With DFT-PBEsol, we obtain for the (001) surface plane of Na4SnS4 (sodium orthothiostannate) in P-421c, #114 (slab thickness = 3.5 Å) a VBM depth below vacuum of 5.65 eV.

Calculations on Si4C3Ge(010) surface in Cm, #8 (slab thickness = 8.1 Å) with DFT-r2SCAN yield a theoretical minimum direct band gap of 0.987 eV.

With DFT-PBEsol, we obtain for FeNiCu in P3m1, #156 a theoretical electronic band gap of 0.00 eV.

Calculations on the (001) surface plane of CuS (cupric sulfide) in Cmcm, #63 (slab thickness = 5.3 Å) with DFT (LDA) yield a surface energy of 0.50 J m⁻².

With DFT-PBEsol, we obtain for Ir_{Ni} (q = 0) (site 3 of 3) in Ti4IrNi3Si4 in Pm, #6 (24-atom cell, chemical potentials of the pure elements) an energy of formation of -0.22 eV.

Calculations on Cu7Ni in Fm-3m, #225 with DFT-PBEsol yield an electronic density of states near the Fermi level (within about 0.4 eV) of 0.367 states/eV per atom.

With DFT-PBE, we obtain for chalcopyrite copper aluminium diselenide(110) surface (slab thickness = 4.0 Å) an electron affinity (EA) of 3.33 eV.

With DFT-PBEsol, we obtain for V_{N} (q = 0) in Nb6CN2 in P-3m1, #164 (simulation box of 36 atoms) an electronic density of states near the Fermi level (within about 0.4 eV) of 0.543 states/eV per atom.

Calculations on ordered Zn0.25Cd0.75O in Pm-3m, #221 with DFT-PBE yield an E_form of -1.02 eV per atom.

Calculations on a sheet of HfTe2 (hafnium(IV) telluride) in P63mc, #186 (3 monolayers) with PBE+D3(BJ) yield a cleavage energy Ecl of 0.49 J m⁻².

With DFT-r2SCAN, we obtain for delafossite PdCoO2(10-10) surface (slab thickness = 5.8 Å) an electronic density of states near the Fermi level (within about 0.2 eV) of 0.516 states/eV per atom.

Calculations on a neutral Ta vacancy (site 3 of 3) in Ta3Al5 in P4/mmm (32-atom cell, Al-rich) with DFT-PBE yield an energy of formation of 0.22 eV.

With HSE06@PBE, we obtain for ordered ZnTe0.25Se0.75 in P-43m, #215 a theoretical max. energy gap near EF of 1.958 eV and a theoretical energy separation between the highest filled and lowest empty states of 1.958 eV.

With DFT-PBEsol, we obtain for InGa2B2P5 in I-4m2, #119 a C13 of 69.48 GPa, a C33 of 195.3 GPa, a C44 of 76.34 GPa, a VRH Poisson's ratio of 0.245, a Vickers hardness HV from an empirical formula of 9.558 GPa and a longitudinal wave speed cL in a polycrystal of 6.716 km s⁻¹.

Calculations on BaSrCuO3(010) surface in Imm2, #44 (slab thickness = 4.0 Å) with DFT (LDA) yield an electronic density of states near the Fermi level (within about 0.2 eV) of 0.762 states/eV per atom.

With PBE+D3(BJ), we obtain for V_{In} (q = 0) (site 2 of 3) in ordered In0.75Ga0.25Se in P3m1, #156 (simulation box of 32 atoms) a theoretical max. energy gap near EF of 0.449 eV and a theoretical energy separation between the highest filled and lowest empty states of 0.000 eV.